Compound & System & Functional & Remark & Hf 4f7/2 chemical shift referenced to the substrate's own Hf 4f7/2 line [eV] & Initial-state Hf 4f7/2 chemical shift referenced to the substrate signal [eV] & Final-state contribution to the Hf 4f7/2 core-level shift relative to the substrate peak [eV] \\
\hline
bare monoclinic HfO2(-111) & surface Hf atom (bonded to H and 6 O; 0.9 Å below the adsorbate-free surface's top heavy atom) beside intact adsorbed SiH(NMe2)3, coverage 0.76 per nm² & r2SCAN ΔSCF on r2SCAN+rVV10 geometries & its lab check passed, but had no case like this; less sure for a transition metal in a compound & -0.33 & -0.38 & 0.05 \\